First-principles data

We ran DFT-r2SCAN on Co3 Pd1 (P6_3/mmc) and found that its orbital-resolved DOS at E_F for Co 3d (eV⁻¹ per Co atom) is 0.41 and its orbital-resolved DOS at E_F for Pd 4d (eV⁻¹ per Pd atom) is 0.10.